When the orthorhombic TiB (101)/cubic Mg2Ge (111) interface is calculated with r2SCAN+rVV10 with HSE06 band edges (remark: this method failed a lab check: a barrier's change between two metals on one substrate), the n-type SBH is -0.10 eV and the p-type SBH is 0.52 eV.
When amorphous La2Si2O7 on top of 3C-SiC is calculated with r2SCAN with hybrid band edges (remark: a learned potential made the glass; this method failed its lab check), the conduction-band edge of La2Si2O7 above that of 3C-SiC is 3.373 eV and the valence-band edge of 3C-SiC above that of La2Si2O7 is 1.16 eV.